DFT results

Ni4 W1(101) in I4/m, film 6.0 angstroms in thickness
functional: SevenNet-l3i5 (machine-learned potential)
surface energy per unit area: 2.84 J/m^2

rhombohedral potassium niobate, bromine substituting for oxygen, substitution level 1/21
functional: GGA-PBEsol
computed maximum bandgap in the neighbourhood of the Fermi energy: 1.618 eV
computed ε(lowest unoccupied) − ε(highest occupied): 0.000 eV

Mn1 O8 Pt3 in R$\bar{3}$m, two-dimensional (2D) nanosheet, 2-layer
functional: HSE06
remark: not the ground state
computed band-gap energy: 2.77 eV

Al2 In1 Ni5 in Cmmm
functional: r²SCAN
electronic density of states near the Fermi level (within about 0.4 eV): 0.450 states/eV per atom
Ni$_{5}$Al$_{3}$–Ni$_{5}$In$_{3}$ mixing energy (Cmmm endmembers as reference): 46.90 meV per atom

magnesium hexafluorostannate in R$\bar{3}$
functional: GGA-PBEsol
mean atomic volume: 14.0 Å³ per atom

Ag4 S6 Se1 Te1 Tl4 in P1
functional: LC-ωPBE
remark: doubtful: it includes the strain energy of another functional's geometry
Ag$_{2}$Tl$_{2}$S$_{3}$Se–Ag$_{2}$Tl$_{2}$S$_{3}$Te mixing energy (C2 endmembers as reference): 1.679 meV per atom

At1 O6 Rh1 Sr1(11$\bar{2}$0) in P312, film 5.4 angstroms in thickness
functional: r²SCAN
E$_{vac}$ − E$_{CBM}$: 4.49 eV

CuAl2-type AgIn$_{2}$, copper substituting for silver, substitution level 1/8
functional: HSE06
substitution energy E$_{sub}$: 0.07 eV